Simulation summary

DFT-r2SCAN run on cubic Cu (copper) (space group Fm3̄m, No. 225), substitutional Co-Mn pair (both on Cu sites), supercell with 108 lattice sites finished: distance between the cobalt and manganese atoms in the most energetically favorable arrangement found = 2.56 Å